Computed values

* LaN₂ [C2/c, monoclinic]: DFT (PBEsol) formation energy -1.04 eV per atom
* AlB₂N₂P [I4̄m2, tetragonal]: HLE16 calculated smallest direct gap 1.859 eV
* Ge₂Si [I4₁/amd, tetragonal]: r2SCAN meta-GGA volume 21.8 Å³ per atom
* CaPdAlSi₂ [I4̄m2, tetragonal]: SevenNet-0 (machine-learned potential) (remark: without LO-TO splitting) highest zone-center phonon 370 cm⁻¹
* Ba2SH2 [P-3m1]: r²SCAN+D3(BJ) (remark: without LO-TO splitting) highest zone-center phonon 769 cm⁻¹
* ordered Mg₀.₂₅Hg₀.₅Zn₀.₂₅Te [P4̄m2, tetragonal]: r2SCAN meta-GGA volume 33.2 Å³ per atom
* Al4SeS3 [Cm], on the lattice of Ga4SeS3: rVV10 (remark: without LO-TO splitting) highest zone-center phonon 465 cm⁻¹
* ordered InBr₂.₅Cl₀.₅ [P1, triclinic]: SevenNet-l3i5+D3(BJ) (machine-learned potential) shear modulus (Hill average) 7.08 GPa, Young's modulus (Hill average) 18.25 GPa, highest zone-centre vibration of the computed cell 228.2 cm⁻¹, energy of mixing from InCl3 and InBr3 in the C2/m structure 1.073 meV/atom, Poisson's ratio (Hill average) 0.290
* Hf2TiNi [P4mm]: r2SCAN meta-GGA calculated band gap 0.00 eV
* SrCu₂O₃ [Cmmm, orthorhombic], at 5 GPa: r2SCAN meta-GGA volume 12.5 Å³ per atom
* NiRe2O8 [P-3m1], +3% biaxial strain in the (0001) plane, other dimensions held: RS-DDH largest spin moment on one atom 1.787 μB
* Ta₃Ir₆Cu₂Au [Immm, orthorhombic]: optB88-vdW (remark: doubtful: it includes the strain energy of another functional's geometry) formation energy -0.42 eV per atom